DFT results

ZnF2(110) with one added ZnF2 unit, added Zn atom (originally bonded to 5 F) carrying 2 Me2amd (the surface has 2 F fewer; Me2amd = N,N'-dimethylacetamidinate), 1.65 nm² cell by r²SCAN+rVV10 → Bader charge on Zn 1.27 e, total Bader charge on the ligands -0.86 e, Δz of the Zn atom (positive outward) 0.27 Å, shortest bond distance from the Zn atom to the surface 1.98 Å, CN of Zn to the surface (remaining bonds, excluding ligands) 2